{"formula": "AgCs2AlF6", "sg": "Fm-3m", "xc": "DFT-PBEsol", "remark": "without LO-TO splitting", "highest-frequency Γ mode without LO–TO splitting [1/cm]": 524}
{"formula": "YGaH6", "sg": "R-3m", "case": "+2% biaxial (0001) strain at constant perpendicular cell length", "xc": "PET-OMAD-S (machine-learned potential)", "remark": "without LO-TO splitting", "highest-frequency Γ mode without LO–TO splitting [1/cm]": 1530}
{"formula": "FePdPt2", "sg": "P4/mmm", "case": "under uniaxial strain of +1.5% in the [110] direction", "xc": "PET-OMat-S (machine-learned potential)", "remark": "without LO-TO splitting", "highest-frequency Γ mode without LO–TO splitting [1/cm]": 205}
{"formula": "ordered GaP0.25As0.5Sb0.25", "sg": "I-4", "xc": "DFT-r2SCAN", "remark": "without LO-TO splitting", "highest-frequency Γ mode without LO–TO splitting [1/cm]": 338}
{"formula": "SrSc2ZrO6", "sg": "P-3m1", "xc": "PET-OMat-S (machine-learned potential)", "remark": "without LO-TO splitting", "highest-frequency Γ mode without LO–TO splitting [1/cm]": 807}
{"formula": "BaRuTe", "sg": "P-6m2", "xc": "DFT-PBEsol", "remark": "without LO-TO splitting", "highest-frequency Γ mode without LO–TO splitting [1/cm]": 221}
{"formula": "MgHgZnSe3", "sg": "P3m1", "xc": "DFT-r2SCAN", "remark": "without LO-TO splitting", "highest-frequency Γ mode without LO–TO splitting [1/cm]": 295}
{"formula": "ordered GaP0.2As0.6Sb0.2", "sg": "R3m", "xc": "DFT-PBEsol", "remark": "without LO-TO splitting", "highest-frequency Γ mode without LO–TO splitting [1/cm]": 348}